scalar-relativistic r2SCAN run on an isolated pair of neutral Li and Sr atoms, lowest electronic state found, positive if the Sr end is positive finished: permanent dipole moment (PDM) at R = 0.1 Å = 0.17 D, permanent dipole moment (PDM) at R = 0.125 Å = 0.01 D, permanent dipole moment (PDM) at R = 0.15 Å = -0.07 D, permanent dipole moment (PDM) at R = 0.2 Å = -0.02 D, permanent dipole moment (PDM) at R = 0.25 Å = 0.14 D, permanent dipole moment (PDM) at R = 0.3 Å = 0.14 D
scalar-relativistic r2SCAN run on an isolated pair of neutral Be and Ag atoms, lowest electronic state found, positive if the Ag end is positive finished: permanent dipole moment (PDM) at R = 1.5 Å = 0.58 D, permanent dipole moment (PDM) at R = 1.6 Å = 0.65 D, permanent dipole moment (PDM) at R = 1.8 Å = 0.73 D, permanent dipole moment (PDM) at R = 2 Å = 0.74 D
scalar-relativistic r2SCAN run on isolated system of one neutral vanadium atom and one neutral cobalt atom, lowest-energy state found, μ > 0 for Co(δ+) polarity finished: permanent dipole moment (PDM) at R = 0.2 Å = 1.67 D, permanent dipole moment (PDM) at R = 0.25 Å = 0.60 D, permanent dipole moment (PDM) at R = 0.3 Å = 0.41 D, permanent dipole moment (PDM) at R = 0.35 Å = 1.01 D, permanent dipole moment (PDM) at R = 0.4 Å = -0.07 D, permanent dipole moment (PDM) at R = 0.45 Å = -2.28 D
rev-vdW-DF2 run on gaseous Ga(C4H10O)Cl3 (C4H10O has SMILES CCOCC), from the crystal with space group P21/c, 4 formula units per primitive cell, hypothetical packing copied from the Al analogue finished: dipole moment = 6.46 D, harmonic wavenumber of the lowest-frequency vibrational mode = 31 cm^-1, average length of the Ga–Cl bonds = 2.157 Å, average length of the Ga–O bonds = 2.029 Å
ωB97X-D3(BJ) run on gaseous CoH(OSi(NH2)3)Cp(CO) finished: dipole moment = 3.24 D
PBE0-D3(BJ) run on gaseous InCl3(py), py: pyridine finished: dipole moment = 8.59 D, HOMO level = -8.45 eV, calculated frontier orbital energy gap = 5.97 eV, vibrational zero-point energy = 248.4 kJ mol⁻¹, entropy at 298 K and standard pressure = 466 J/(mol K), ω of the strongest IR band (harmonic) = 367 cm^-1
ωB97M-V without VV10//ωB97X-D3(BJ) run on gaseous GeF3Cl, name: chlorotrifluorogermane finished: dipole moment = 1.33 D
PBE0-D3(BJ) run on gaseous Co(MeCp)(C4H6), C4H6: butadiene finished: dipole moment = 1.08 D, HOMO level = -5.68 eV, calculated frontier orbital energy gap = 5.33 eV, vibrational zero-point energy = 528.9 kJ mol⁻¹, entropy at 298 K and standard pressure = 415 J/(mol K), ω of the strongest IR band (harmonic) = 837 cm^-1
ωB97X-D3(BJ) run on gaseous Ir(acac)(NH2)2(CO)2, acac: acetylacetonate finished: dipole moment = 3.06 D
ωB97X-D3(BJ) run on gaseous WH(SiH3)(CO)5 finished: dipole moment = 0.84 D
PBE0-D3(BJ) run on gaseous ZnMeEt finished: dipole moment = 0.12 D, HOMO level = -6.81 eV, calculated frontier orbital energy gap = 6.48 eV, vibrational zero-point energy = 261.3 kJ mol⁻¹, entropy at 298 K and standard pressure = 348 J/(mol K), ω of the strongest IR band (harmonic) = 3026 cm^-1
rev-vdW-DF2 run on gaseous GaC4Cl2H10NO, the monomer of Ga2(dmae)2Cl4, from the crystal with space group P21/c, 2 formula units per primitive cell finished: dipole moment = 7.03 D, harmonic wavenumber of the lowest-frequency vibrational mode = 33 cm^-1
ωB97M-V without VV10//ωB97X-D3(BJ) run on gaseous SH(NEtMe), name: (ethylmethylamido)hydridosulfur finished: dipole moment = 1.69 D
scalar-relativistic r2SCAN run on an isolated pair of neutral Sb and Tl atoms, lowest electronic state found, positive if the Tl end is positive finished: permanent dipole moment (PDM) at R = 0.4 Å = -2.66 D, permanent dipole moment (PDM) at R = 0.45 Å = -0.01 D, permanent dipole moment (PDM) at R = 0.5 Å = 2.77 D, permanent dipole moment (PDM) at R = 0.6 Å = -0.52 D, permanent dipole moment (PDM) at R = 0.7 Å = -0.86 D, permanent dipole moment (PDM) at R = 0.8 Å = -0.13 D
ωB97M-V without VV10//ωB97X-D3(BJ) run on gaseous Mo(PhEt)(CO)2, name: dicarbonyl(ethylbenzene)molybdenum finished: dipole moment = 4.11 D
PBE0-D3(BJ) run on gaseous PMe2(OSiMe3) finished: dipole moment = 0.40 D, HOMO level = -6.24 eV, calculated frontier orbital energy gap = 6.02 eV, vibrational zero-point energy = 501.1 kJ mol⁻¹, entropy at 298 K and standard pressure = 475 J/(mol K), ω of the strongest IR band (harmonic) = 975 cm^-1
PBE0-D3(BJ) run on gaseous TiCl3(OCH2CF3) finished: dipole moment = 2.61 D, HOMO level = -9.31 eV, calculated frontier orbital energy gap = 6.11 eV, vibrational zero-point energy = 136.6 kJ mol⁻¹, entropy at 298 K and standard pressure = 484 J/(mol K), ω of the strongest IR band (harmonic) = 1230 cm^-1
PBE0-D3(BJ) run on gaseous ScCp2(hmds), hmds: bis(trimethylsilyl)amido finished: dipole moment = 1.33 D, HOMO level = -5.83 eV, calculated frontier orbital energy gap = 4.59 eV, vibrational zero-point energy = 1043.3 kJ mol⁻¹, entropy at 298 K and standard pressure = 706 J/(mol K), ω of the strongest IR band (harmonic) = 807 cm^-1
PBE0-D3(BJ) run on gaseous SiH3Et finished: dipole moment = 0.91 D, HOMO level = -8.52 eV, calculated frontier orbital energy gap = 8.33 eV, vibrational zero-point energy = 235.7 kJ mol⁻¹, entropy at 298 K and standard pressure = 298 J/(mol K), ω of the strongest IR band (harmonic) = 2207 cm^-1
rev-vdW-DF2 run on gaseous Mo(C16H20)H2 (C16H20 has SMILES CC(C)(c1ccc[cH-]1)C(C)(C)c1ccc[cH-]1), from the crystal with space group C2/c, 4 formula units per primitive cell finished: dipole moment = 2.50 D, average length of the Mo–C bonds = 2.281 Å
scalar-relativistic r2SCAN run on isolated system of one neutral aluminum atom and one neutral xenon atom, lowest-energy state found, μ > 0 for Xe(δ+) polarity finished: permanent dipole moment (PDM) at R = 3.25 Å = 1.28 D, permanent dipole moment (PDM) at R = 3.5 Å = 0.86 D
PBE0-D3(BJ) run on gaseous TePh2 finished: dipole moment = 1.38 D, HOMO level = -5.73 eV, calculated frontier orbital energy gap = 4.83 eV, vibrational zero-point energy = 475.8 kJ mol⁻¹, entropy at 298 K and standard pressure = 455 J/(mol K), ω of the strongest IR band (harmonic) = 753 cm^-1
PBE0-D3(BJ) run on gaseous Nb(NtBu)(OMe)3 finished: dipole moment = 1.77 D, HOMO level = -7.12 eV, calculated frontier orbital energy gap = 6.79 eV, vibrational zero-point energy = 660.9 kJ mol⁻¹, entropy at 298 K and standard pressure = 568 J/(mol K), ω of the strongest IR band (harmonic) = 1161 cm^-1
scalar-relativistic r2SCAN run on isolated system of one neutral chlorine atom and one neutral molybdenum atom, lowest-energy state found, μ > 0 for Mo(δ+) polarity finished: permanent dipole moment (PDM) at R = 2 Å = 2.44 D